formula  symmetry  method  result
cesium bismuth double molybdate  Pccm, no. 49  r2SCAN meta-GGA  density 5.44 g/cm³; energy above competing phases -17 meV/atom; cohesive energy 5.14 eV/atom
intermetallic Hf2VFeAl2  Amm2, no. 38  r2SCAN meta-GGA  volume 16 Å³/atom
(301) intermetallic Zr4In5 surface  I4/mmm, no. 139  r2SCAN meta-GGA  work function 4.2 eV
B1 scandium monosulphide  -  r2SCAN meta-GGA  phonon-limited resistivity at 300 K along the best direction in r2SCAN, with any correction for spin-orbit coupling 31.76 μΩ cm; product of density and phonon-limited resistivity at 300 K 114.7 μΩ cm g/cm³